Simulation summary

Crystal  Space group  Case  Functional  Remark  Result
anatase-phase TiO₂  -  (001)-oriented film under -2% biaxial strain, space group I41/amd, axes of the ideal anatase cell with a ≤ b, single domain, 0 K, constant strain  r²SCAN+rVV10 with PBEsol's Born charges and ε∞  this method missed its lab check  orientationally averaged static dielectric constant 35.8; out-of-plane ε(0) 27.4; total (electronic + ionic) dielectric constant along a 40.0; b-axis static k value 40.0; zero-frequency relative permittivity for E ∥ c 27.4
gaseous NbO(NH2)⁻  -  anion of: amidooxoniobium  ωB97M-V//ωB97X-D3(BJ)  a ground state's spin is unsure  ground-state spin multiplicity (2S + 1) 4
gas-phase ion-pair formation e⁻ + SiEt3 → SiEt2⁻ + C2H5⁺ + e⁻  -  -  B2GP-PLYP-D3(BJ)//ωB97X-D3(BJ)  not checked against measurements  minimum energy thermochemically required for the reaction at 0 K 10.09 eV
a Ge vacancy near the interface of pseudomorphic Si0.75Ge0.25 on Si(001)  -  3.4 Å into the Si0.75Ge0.25 from interface 1, at a site bonded to 2 Ge + 2 Si  r2SCAN meta-GGA  one site in one model; includes a wider rearrangement of the stack; the same calculation in HSE06 missed its lab check  Hubbard U of the defect level, U_eff, with q = +1 as the middle charge state -0.11 eV; Hubbard U of the defect level, U_eff, with q = 0 as the middle charge state 0.61 eV; Hubbard U of the defect level, U_eff, with q = -1 as the middle charge state 0.19 eV
tetragonal (P42/nmc) Hf0.5Zr0.5O2 with Gd on 6.25% of the cation sites and compensating vacancies on 1.56% of the O sites  -  clamped to the polar phase's (111) plane at -2% biaxial strain, in its own lowest orientation, one quasi-random Hf15Zr15Gd2O63 cell  HSE06 on r²SCAN+rVV10 geometries  not checked against measurements; the tetragonal cell is distorted, and is tetragonal only on average; 4f levels left out  calculated electronic band gap (counting any defect levels) 5.7 eV
aluminum nitride  P6₃mc  slip by 1/3[11̄00] on the (0001) plane, slip between the narrowly spaced planes (glide set), 3% out-of-plane tension, p–V-type work against that constant normal stress counted  r2SCAN meta-GGA  -  magnitude of the slip vector 1.794 Å
the gas-phase reaction Ta(OtBu)5 + H2O → Ta(OH)(OtBu)4 + tBuOH  -  -  PBE0-D3(BJ)  not checked against measurements  reaction enthalpy change, ΔH_rxn (298 K) 4.9 kJ/mol; entropy change of the reaction at 298 K and 1 bar 49 J/(mol K)
Ge(100)-(2×1):Br with one Br on each dimer atom  -  etch step (*Ge)2(*GeBr)GeBr → the surface without it + GeBr2(g) (GeBr2 leaving, with its neighbour's Br), periodic surface cell, 1.28 nm² in area  transition-state theory on RPBE//r²SCAN+rVV10  r2SCAN+rVV10 missed its lab check on barriers; for the first to leave a perfect terrace; the products lie above the transition state  log10 of the rate constant for crossing the barrier (in s⁻¹) at 25 °C -16.8; log10 of the rate constant for crossing the barrier (in s⁻¹) at 250 °C -3.2; log10 of the rate constant for crossing the barrier (in s⁻¹) at 600 °C 4.1
Si/Ti-terminated C54-TiSi₂(131) with one Si atom 0.5 Å below the surface replaced by F  -  indices refer to a cell with a < b < c  r²SCAN+rVV10 on rescaled rev-vdW-DF2 geometries  the same calculation in rev-vdW-DF2 missed its lab check on pure metals; metastable, as the impurity lies over 1 eV lower away from the site  substitutional formation energy E_f (μ_F from gaseous HF minus 1/2 H₂, μ_Si from bulk solid Si) 0.56 eV; energy of the impurity at this site relative to the same kind of site 4.6 Å deep (negative means more stable here) -1.28 eV
ε-TaN(101̄1) surface reaction Ta(CH₃O)₃N(ad) + H(ad) → Ta(CH₃O)₂N(ad) + CH₃OH(ad) (N termination)  -  -  optB88-vdW//rev-vdW-DF2  this method puts whole depositions too far uphill  surface reaction energy ΔE, each adsorbate in its own cell 1.09 eV
Pt/β-Mo₂N(001) (single adatom, clean surface)  -  before reaction with the surface  DFT (PBEsol)  the same calculation in r2SCAN+rVV10 missed its lab check; the program warned about an electronic state  E_bind vs. free atom (> 0 if bound) 6.43 eV
interstitial O in amorphous InGaZnO4 (cooled at 270 K/ps)  -  at a site where it rests at charge 0 as a peroxide ion, with O bonded to In at 2.16 Å, In at 2.19 Å, Zn at 2.37 Å, and O bonded to Zn at 1.96 Å, Zn at 2.06 Å  DD-PBE0  a learned potential made the glass; not checked against measurements, and a related check on crystals missed; a single hole may be bound too weakly; one site in one model; a lower form of another sort isn't counted  effective electron correlation energy (U) -1.03 eV
O vacancy at the 180° domain boundary on the (010) plane in polar Pca2₁ ZrO₂  -  Pbca-like wall, tetragonal mode reversed, polar layers in registry, charge state +2, defect at (0.25, 0.75, 0.25) in the nonpolar parent cell, 3-fold coordinated O site, one defect per 54 Å² of wall, wall motion with O passing through the cation plane  HSE06 on r²SCAN+rVV10 geometries  not checked against measurements  barrier to domain-wall motion in the defect-free reference, same wall area 0.768 eV
MoBr/Mo(110)  -  -  rev-vdW-DF2  some starts fell apart, so it may be short-lived  net adsorbate charge (Bader partitioning of the electron density) -0.38 e; adsorption-induced work function change at a coverage of one adsorbate per 1.12 nm² -0.18 eV; largest harmonic frequency of the adsorbed species 227 1/cm
antipolar orthorhombic (Pbca) HfO2 with Al on 12.5% of the cation sites and Nb on 12.5% of the cation sites  -  stress-free, one quasi-random Hf24Al4Nb4O64 cell  HSE06 on r²SCAN+rVV10 geometries  not checked against measurements  ΔE relative to the polar Pca2_1 phase 39.4 meV per formula unit
F* on Si-terminated TaSi₂(101̄2) (* = surface-bound atom)  -  -  detailed balance with unit sticking on RPBE//rev-vdW-DF2  the same calculation in rev-vdW-DF2 missed its lab check on binding energies  log10 of the rate constant for desorption in s⁻¹ at 200 °C -35.1; log10 of the rate constant for desorption in s⁻¹ at 300 °C -26.4; log10 of the rate constant for desorption in s⁻¹ at 400 °C -20.4
pre-reaction complex of the gas-phase oxidative addition IrCl₃ + HCl → IrHCl₄  -  2S+1 = 3  ωB97M-V//ωB97X-D3(BJ)  not checked against measurements; strong spin-orbit coupling is left out  H(298 K) − ΣH(free reactants, 298 K) -64.6 kJ/mol
glassy Y₂Si₂O₇  -  reaction Y-O + H2O → Y-OH + H-O of one molecule with one Y-O bond, attack at the Y of one YO7 unit, on a typical 2.19 Å bond whose leaving O is linked to 1 Si and 2 Y at 108° and 141° to it  r²SCAN+rVV10  a learned potential made the glass; the attacked bond doesn't fully break  calculated Γ-point band gap of the cell at the transition state 4.63 eV; calculated Eg(Γ) of the product cell 4.66 eV
interstitial O in amorphous In-Zn oxide (In:Zn = 2:1)  -  at a site where it rests at charge 0 as a peroxide ion, with O bonded to Zn at 1.96 Å, In at 2.20 Å, In at 2.56 Å, and O bonded to Zn at 2.03 Å, In at 2.23 Å, Fermi level at the conduction band minimum, against ½O2  HSE06 hybrid DFT  a learned potential made the glass; not checked against measurements, and a related check on crystals missed; one site in one model  formation energy in charge state 0 0.58 eV; formation energy in charge state -2 -0.23 eV
hydroxyl-terminated β-Ga₂O₃(010), 5.8 terminal OH and 5.8 bridging OH per nm²  -  reaction O-H* + O-GaEt2* → (O)2GaEt* + C2H6 (later ligand exchange; following O-H* + GaEt3 → O-GaEt2* + C2H6; the grafted Ga is bonded to one O and one OH of the surface), slab model with a 1.37 nm² lateral cell  r²SCAN+rVV10  -  q_Bader of the reacting Ga atom at the TS 1.69 e; q_Bader of the reacting C atom at the TS -0.40 e
amorphous gallium zinc oxide with an atomic Ga:Zn ratio of 1:1  -  O atom (bonded to 3 Zn; 3.35 Å from the defect) at an O vacancy (charge +2; the missing O was bonded to 2 Ga and 2 Zn; nearest metals Ga at 1.8 Å, Ga at 2.4 Å, Zn at 2.5 Å, Zn at 2.8 Å and Zn at 2.8 Å)  HSE06 on r²SCAN geometries  such values missed their lab check; a learned potential made the glass; includes a lasting rearrangement of the glass  C_Q (e²qQ/h) of ¹⁷O 3.86 MHz
monoclinic hafnium oxide  P2₁/c  substitutional Ag impurity at the Hf site (AgHf), charge -1, atom: Ag with 4 O at 1.96 to 2.04 Å, part of the defect  r²SCAN ΔSCF  such values missed their lab check, which had only other elements  initial-state contribution to the Ag 3d core-level shift relative to substitutional Ag on the Hf site in charge state -3 6.18 eV
hydrolysis of Si(NH₂)₃–NHSi(CH₃)₃ (a cluster mimicking SiCN) at the Si–N bond promoted by H₃PO₄(aq)  -  microsolvated by 3 extra waters, 1 mol/L etchant, associative route  PBE0-D3(BJ)/SMD//B3LYP-D4  this method missed its lab check  Gibbs free energy change from the separated reactants to the product complex at 25 °C -124.2 kJ/mol
Rb–Hf pair (neutral atoms, isolated)  -  lowest-energy state found, with respect to the isolated atoms  scalar-relativistic ωB97M-V  not checked against measurements; lacks spin-orbit coupling, which matters here  interatomic potential energy U(r) at r = 1.8 Å 10.81 eV; interatomic potential energy U(r) at r = 2 Å 5.392 eV; interatomic potential energy U(r) at r = 2.2 Å 2.769 eV; interatomic potential energy U(r) at r = 2.4 Å 1.460 eV; interatomic potential energy U(r) at r = 2.6 Å 0.758 eV; interatomic potential energy U(r) at r = 2.8 Å 0.364 eV